compound; space group; method; net magnetic moment μ [μB per atom]
CuCrHfSe4; Imma; r2SCAN; 0.0